First-principles data

compound  space group  case  method  remark  result
hydroxylated α-cristobalite SiO2(101) (single silanols, 4.9 OH/nm²)  -  C atom (in C5H14OSbSeSi; bonded to 2 H, O and C) of the adsorbed product of the step O-Sb(OEt)2* + Se(SiMe3)2 → O-Sb(OEt)(Se(SiMe3))* + SiMe3(OEt) (earlier: Sb(OEt)3 binds at O-H and loses OEt as EtOH), adsorbed at an areal density of 0.61/nm²  r2SCAN on r2SCAN+rVV10 geometries  the product may have lower forms; less sure, as electrons probably drifted into a level that the hole pulls down  Bader charge of C with the core hole (hole charge included) -0.58 e; extra electrons in the adsorbate's Bader volumes with the core hole relative to the ground state (overestimate of charge transfer) 0.10
bare InAs(110)  -  surface As atom (bonded to H and 3 In; 0.4 Å below the adsorbate-free surface's top heavy atom) beside the adsorbed product of the step H2S → SH* + H* (H2S dissociates at a bond to H), coverage 0.64 per nm²  PBEsol ΔSCF on r2SCAN+rVV10 geometries  its lab check passed, but had no case like this; its calibration, in a metal, may not carry over; the product may have lower forms  As 3d5/2 core ionization energy (relative to the vacuum level of the surface with no adsorbate, calibrated using one experimental peak) 45.98 eV
Si(001)-2×1 with adsorbed Cl on all spectator sites  -  band of the Si-Cl stretch of Cl bonded to Si (one mode per cell) at the reacting site after the step SiHCl3(g) → SiHCl2* + Cl* (at the two atoms of one dimer (bare Si and bare Si)), 2.4 nm² surface cell  PBEsol  not checked against measurements; the product may have lower forms  IR intensity per cell with the field normal to the surface 0.3 km/mol
a single Si adatom on bare RuAl(110)  -  -  r2SCAN+rVV10  not checked against measurements; the program warned about an electronic state; the slab's magnetism may be an artefact  Ead, free-atom reference (negative for exothermic adsorption) -5.943 eV
tetragonal NTi2  P42/mnm  diffusion of interstitial chlorine, stable configuration: substitutional Cl on the N sublattice plus the ejected N atom  r2SCAN+rVV10 on rescaled r2SCAN geometries  not checked against measurements; the lowest interstitial has a host atom off its site, which may take a high barrier to reach; in the undisturbed crystal it would dissolve less, bind to vacancies more strongly and perhaps move faster; reaching this path from the most stable site may cost more  migration barrier for 3D diffusion without ZPE correction 2.81 eV; 3D diffusion barrier with r2SCAN zero-point correction 2.80 eV
the aqueous cleavage of the Si-B bond of SiH2(OH)-BH3⁻ (a cluster model of boron-doped silicon) by water (helped by NH3)  -  3 further explicit waters, etchant at 1 mol/L, direct path with no adduct  ωB97M-V/SMD//B3LYP-D4  this method missed its lab check  effective activation Gibbs energy at 25 °C (maximum rise above the lowest preceding minimum, reactants included) 148.9 kJ/mol; lg(k/s⁻¹) per bond from Eyring theory at 25 °C and c(etchant) = 1 mol/L -13.3; decimal logarithm of the second-order Eyring rate coefficient per bond in dm³ mol⁻¹ s⁻¹ at 25 °C and infinite dilution -13.3
bilayer of GaSe-type Ga2SSe (S-Ga-Ga-Se from the bottom) on GaSe sliding from AbbA BccB to AbbA CaaC stacking  -  site letters run upward, cations lowercase and anions uppercase, layers constrained to equal in-plane lattice constants  LDA  not checked against measurements  in-plane lattice constant 3.662 Å; electrostatic potential step change (top − bottom, in vacuum) 43.3 mV; switchable vertical polarization in 2D (half the absolute difference in areal dipole density between the two states) 0.191 pC/m; sliding barrier (out of AbbA BccB stacking) 16.31 meV per unit cell; sliding barrier per area (out of AbbA BccB stacking) 1.404 meV/Å²; sliding barrier (out of AbbA CaaC stacking) 13.37 meV per unit cell
amorphous oxide of Ga and Zn in the atomic ratio 5:1  -  O atom (bonded to 3 Ga and 1 Zn; 2.83 Å from the defect) at an O vacancy with one H 2.1 Å away (charge -1; as H on metal; the missing O was bonded to 3 Ga; the metals nearest to the vacant site are Ga at 1.5 Å, Ga at 1.7 Å, Ga at 2.5 Å, Ga at 3.5 Å and Zn at 3.5 Å)  LAK on r2SCAN geometries  such values missed their lab check; a learned potential made the glass; metals trap two of the electrons  electric quadrupole coupling constant C_Q of the O-17 nucleus 3.26 MHz
monoclinic P21/c HfO2 co-doped with Sr (6.25%) and Nb (12.5%) on the cation sublattice  -  zero stress, one Hf26Nb4Sr2O64 special quasirandom structure (SQS)  HSE06  -  ⟨ε^S⟩, static relative permittivity 19.4; smallest principal component of the clamped static dielectric tensor 15.5; middle principal static relative permittivity at fixed strain 20.8; maximum principal value of the clamped static dielectric tensor (constant strain) 22.0
CH3CH(CH3)OH(ads) → CH3CH(CH3)O(ads) + H(ads) on the Pt(111) surface  -  -  optB88-vdW//rev-vdW-DF2  not checked against measurements  ΔE of reaction with adsorbates at infinite separation 0.47 eV
bare Co(0001)  -  ordered monolayer of the thiol C12H26S (R-SH → RS* + ½ H2, R = dodecyl), 3.81 molecules per nm², 1 per cell  BEEF-vdW on rev-vdW-DF2 geometries  this kind of calculation missed its lab check; such changes were mostly too negative  work function shift ΔΦ on coating -1.62 eV
O vacancy near the SiO2/4H-SiC(1-100) interface  -  d = 2.0 Å from interface 1 into a-SiO2, local coordination 2 × Si  TASK  one site in one model; a nearby site is lower; a lower state of another sort isn't counted; the carrier is trapped on other atoms nearby; the same calculation in HSE06 missed its lab check  effective Hubbard correlation energy U of the defect at charge 0 3.78 eV; effective Hubbard correlation energy U of the defect at charge -1 0.97 eV